According to vdW-DF-cx, a substitutional Sn impurity at the Ge site (SnGe) in WGeSi (space group I4mm, no. 107) (1 in every 9 substituted) has a DOS within ~0.4 eV of E_F of 0.194 states/eV per atom. According to SevenNet-l3i5 (machine-learned potential), ordered Mg0.5Cd0.5S (space group P3m1, no. 156) has an average volume per atom of 24.7 A^3/atom. At the r²SCAN level, the (100) surface of W5Mo2 (space group Fmmm) (7.9 Å film) shows a DOS within ~0.2 eV of E_F of 0.801 states/eV per atom. At the GGA-PBEsol level, HfZrN2S (space group Cm, no. 8) shows a directional harmonic mean hole mass ⟨1/m_h*⟩⁻¹ of 0.465 m0. According to GGA-PBEsol, RuIrCo3(110) surface (space group I4mm, no. 107) (7.4 Å thick film) has a net magnetic moment μ of 0.89 Bohr magnetons per atom. According to r²SCAN, Ga3AsN2(010) surface (space group Cmc21, no. 36) (8.9 Å thick film) has a specific surface energy of 1.07 J/m^2. At the GGA-PBE level, the (100) surface of CaFeCoP2 (space group I-4m2) (7.6 Å film) (remark: doubtful) shows a DOS within ~0.2 eV of E_F of 0.955 states/eV per atom. At the MS2 level, the (001) surface of ScAlO3 perovskite (space group Pnma) (7.5 Å film) (remark: doubtful: it includes the strain energy of another functional's geometry) shows a specific surface energy of 1.92 J/m^2.